{"formula": "carborundum", "sg": "P63mc", "case": "4H, strained along the (11-20) normal, no Poisson relaxation", "xc": "r2SCAN meta-GGA", "elastic strain energy per atom under a tensile strain of 18% [meV per atom]": 386.6, "elastic strain energy per atom under a tensile strain of 21% [meV per atom]": 494.5, "elastic strain energy per atom under a tensile strain of 24% [meV per atom]": 606.3, "elastic strain energy per atom under a tensile strain of 27% [meV per atom]": 720.2, "elastic strain energy per atom under a tensile strain of 30% [meV per atom]": 834.0, "elastic strain energy per atom under a tensile strain of 33% [meV per atom]": 946.3}
{"formula": "PhSH adsorbed on Ru(0001), with a full layer of H in fcc hollows", "case": "molecularly adsorbed at 0.99 per nm²", "xc": "r²SCAN+rVV10", "remark": "not checked against measurements", "binding energy to the surface (negative if bound) [eV]": -0.77}
{"formula": "reaction Ni(acac)2* → Ni(CH3C(O)CC(CH3)O)(acac)* + H* on Al/Ni-terminated NiAl(110) precovered with 1.2 acac per nm²", "case": "1.64 nm² cell, acac: acetylacetonate", "xc": "harmonic transition-state theory on RPBE//rev-vdW-DF2", "remark": "any barrier to entering the layer is left out; may be too fast, as any rise to the separated fragments isn't counted", "log10 of the reactive sticking probability at 300 °C, assuming no blocking by the layer": -29.9}
{"formula": "monoclinic HfO2", "sg": "P21/c", "case": "Si on Hf's site next to Sn on Hf's site, charge -2, C1 symmetry, local vibrational mode: the highest of 3, mainly a stretch of O-Si", "xc": "r2SCAN meta-GGA", "remark": "the structure may be metastable in r2SCAN", "fractional contribution to the kinetic energy of the mode from one oxygen atom located 1.63 Å from the defect silicon": 0.72, "mode kinetic energy fraction on the defect Si": 0.16, "fractional contribution to the kinetic energy of the mode from one oxygen atom located 1.65 Å from the defect silicon": 0.06}
{"formula": "CF3 adsorbed on the hydroxylated α-Al2O3 (0001) surface (15.3 bridging OH nm⁻²)", "case": "molecularly adsorbed at 0.73 per nm²", "xc": "HSE06-D3//r²SCAN+rVV10", "remark": "not checked against measurements", "binding energy to the surface (negative if bound) [eV]": -0.25}
{"formula": "gas-phase electron-impact dissociative ionization SiF(NH2)2 + e⁻ → NH2⁺ + SiF(NH2) + 2e⁻", "xc": "r²SCAN-D4//ωB97X-D3(BJ)", "remark": "not checked against measurements", "thermodynamic threshold energy at 0 K [eV]": 13.71}
{"formula": "gas-phase reaction CH3F → CHF + H2", "xc": "transition-state theory on CCSD(T)//ωB97M-V with Lindemann falloff", "remark": "the same calculation in ωB97M-V missed its lab check on main-group rates", "log10 of the rate constant in s⁻¹ at 300 °C in 100 Pa of N2": -23.9}
{"formula": "non-crystalline InGaZnO4 carrying 6.9 OH per nm² of surface", "case": "C atom (bonded to 3 H and N; one of 8 alike) of intact adsorbed Sn(NMe2)4, adsorbed at an areal density of 0.86/nm²", "xc": "HSE06 ΔSCF on r²SCAN+rVV10 geometries", "remark": "not checked against measurements; one small patch, and a learned potential made the glass; the surface is metastable, as it has a lower form; at best metastable, as a reacted form is lower", "C 1s binding energy shift with respect to C bound to 3 H and one N in gas-phase TDMASn [eV]": -0.35}
{"formula": "the gas-phase dissociation WO2(NH2) → WO2 + NH2", "xc": "PBE0-D3(BJ)//ωB97X-D3(BJ)", "remark": "not checked against measurements", "bond dissociation energy (BDE) at 0 K [eV]": 4.65}
{"formula": "non-crystalline SiO2 carrying 4.1 OH per nm² of surface", "case": "surface Si atom (bonded to 3 O, and to C of the adsorbate; 1.2 Å below the adsorbate-free surface's top heavy atom) beside reacted C2H2 (inserted into a surface Si-O bond), adsorbed at an areal density of 0.69/nm²", "xc": "PBEsol ΔSCF on r²SCAN+rVV10 geometries", "remark": "its lab check passed, but had no case like this; one small patch, and a learned potential made the glass; the surface is metastable, as it has a lower form; other products may be lower", "Si 2p3/2 core-level binding energy (CLBE, from the surface's pre-adsorption vacuum level, aligned to one measured peak) [eV]": 108.12, "XPS chemical shift of Si 2p3/2 from the substrate component [eV]": -0.47}
{"formula": "N-terminated rock-salt TaN(111) / L12 Al3Sc(111) junction", "case": "bottom-up sequence, lattice matching 13:4 (surface cells), largest strain 1.6%, in-plane rotation of close-packed rows 14° per successive crystal", "xc": "DFT (PBEsol)", "remark": "the same calculation in r2SCAN missed its lab check; an idealized interface; a lower structure may exist", "work of adhesion per unit area for Al3Sc atop TaN [J/m²]": 2.05}
{"formula": "Si2N2O in non-crystalline form", "case": "reaction Si-O + H2 → Si-H + H-O of one molecule with one Si-O bond, for one 1.64 Å Si–O bond selected for low transition-state energy, attacked Si coordinated by 1 O and 3 N, leaving O by 2 Si, Si–O–Si angle 115°", "xc": "transition-state theory on r²SCAN+rVV10", "remark": "not checked against measurements; a learned potential made the glass; the attacked bond doesn't fully break; no tunnelling or back reaction", "log10 of the frequency factor in s⁻¹ at 900 °C, zero-point term included": 12.0}
{"formula": "gas-phase dissociative electron attachment e⁻ + W(vinyl)Cl5 → W(vinyl)Cl4⁻ + Cl", "xc": "r²SCAN-D4//ωB97X-D3(BJ)", "remark": "not checked against measurements", "thermodynamic threshold energy at 0 K [eV]": -0.59}
{"formula": "Al at the Σ3 (112)[1-10] symmetric tilt grain boundary in fcc Rh", "case": "substituting for Rh, 5.65 solute atoms per nm²", "xc": "r2SCAN meta-GGA", "minimum Al-Rh distance [angstrom]": 2.50, "shortest aluminum-aluminum distance [angstrom]": 2.69, "QTAIM (Bader) atomic charge of the Al solute [e]": 2.15, "grain boundary expansion relative to the clean boundary, measured along the boundary normal [angstrom]": -0.08}
{"formula": "amorphous Ga-Zn mixed oxide with a molar Ga-to-Zn ratio of 5:1", "case": "Zn atom (bonded to 5 O; 3.93 Å from the defect) at interstitial H (charge -1; as H on metal; nearest metals Ga at 1.6 Å, Ga at 2.4 Å, Ga at 2.9 Å, Ga at 3.0 Å and Zn at 3.1 Å)", "xc": "LAK on r²SCAN geometries", "remark": "such values missed their lab check; a learned potential made the glass; usually not the lowest form at this charge", "⁶⁷Zn quadrupolar coupling constant C_Q [MHz]": 9.6}
{"formula": "monoclinic gallium sesquioxide", "case": "carbon dopant on an oxygen site, at the O site with 3 Ga neighbors (average distance 1.91 Å), spin moment 0 μB in the +4 charge state and 1 μB in the +3 charge state, with the +4 charge state in a metastable structure", "xc": "HSE06 hybrid DFT", "remark": "it has rearranged away from the named sites; one charge is never the lowest (negative U); an unsure charge correction; such values missed their lab check", "reorganisation energy λ for q = +4, starting at the q = +3 equilibrium geometry [eV]": 1.59, "Huang–Rhys factor S for relaxation in charge state +4 from the geometry of charge state +3": 42, "accepting-mode phonon energy ħΩ for charge state +4, along the +4/+3 configuration coordinate [meV]": 34, "reorganisation energy λ for q = +3, starting at the q = +4 equilibrium geometry [eV]": 1.45, "Huang–Rhys factor S for relaxation in charge state +3 from the geometry of charge state +4": 35, "accepting-mode phonon energy ħΩ for charge state +3, along the +4/+3 configuration coordinate [meV]": 37}
{"formula": "non-crystalline In–Ga–Zn oxide with [In]:[Ga]:[Zn] = 1:1:4", "case": "Zn atom (bonded to 4 O at 1.93 to 1.99 Å), defect-free quenched configuration #2", "xc": "r²SCAN with semicore states", "remark": "such values missed their lab check; a learned potential made the glass", "⁶⁷Zn quadrupolar coupling constant C_Q [MHz]": 10.7}
{"formula": "molybdenum", "sg": "Im-3m", "case": "randomly distributed P_Mo substitutional defects, concentration of 12.0 per 100 host sites", "xc": "DFT (PBEsol)", "atomic RMSD from ideal lattice sites [angstrom]": 0.12, "largest principal strain against the perfect crystal at equal volume (in any cell, uncertain by up to 2 points) [%]": 0.7}
{"formula": "Cu2O(100) with 5.6 bridging OH per nm² (a model of copper's native oxide)", "case": "reaction O-H* + Ru(chd)(CO)3 → O-Ru(CO)3(chd·H)* (Ru(chd)(CO)3 = tricarbonyl(1,3-cyclohexadiene)ruthenium), 1.43 nm² cell", "xc": "optB88-vdW//r²SCAN+rVV10", "remark": "not checked against measurements", "ΔE, separated reactants → adsorbed products [eV]": -0.12}
{"formula": "Pca2₁ ZrO2 with Lu on 6.25% and Ta on 6.25% of the cation sites", "case": "fully relaxed, one Zr28Lu2Ta2O64 SQS, uniform switching through the tetragonal P4_2/nmc structure", "xc": "DFT (PBEsol)", "remark": "not checked against measurements", "energy of the switched state relative to the initial state, with the dopant sites unchanged [meV per formula unit]": -2.5, "c-axis spontaneous polarization, half the polarization change on switching [μC/cm2]": 54.3}
{"formula": "O vacancy in a stack of amorphous HfO2 sandwiched between TiN(001) electrodes", "case": "in amorphous HfO2, 7.2 Å from the outermost electrode layer at interface 2, site with 3 Hf nearest neighbours, areal density 8.6×10¹³ cm⁻²", "xc": "LAK", "remark": "one site in one model; only metastable here; includes a wider rearrangement of the stack; not checked against measurements", "E_f(E_F,electrode) relative to molecular O2 [eV]": 6.39, "ΔE(O at this site → O interstitial inside the metal electrode), negative if downhill [eV]": 8.29, "E_scav(O), this site → pre-existing V_N in the electrode (negative = exothermic) [eV]": 1.87, "relocation energy of oxygen from this site to the nearest interface (negative if favorable) [eV]": 1.44}
{"formula": "ZrN", "sg": "Fm-3m", "xc": "PBEsol on rescaled r²SCAN geometries", "bulk DOS at the Fermi level [states/(eV atom)]": 0.324}
{"formula": "amorphous CaMgSi2O6", "case": "reaction Ca-O + H2O → Ca-OH + H-O of one molecule with one Ca-O bond, at one 2.56 Å bond picked as typical, with the attacked Ca bonded to 7 O, and the leaving O to 1 Si, 1 Mg and 2 Ca at angles of 92°, 93° and 96° to the bond", "xc": "PBE0-D3(BJ) on r²SCAN+rVV10 geometries", "remark": "a learned potential made the glass", "computed band gap E_g at Γ of the pristine host (no molecule present) [eV]": 6.59}
{"formula": "Cu cluster with 3 atoms on Ta(110)", "case": "unreacted with the surface", "xc": "DFT (PBEsol)", "remark": "the same calculation in r2SCAN+rVV10 missed its lab check", "energy of the heaped or upright form less the flat-lying form [eV]": 1.82}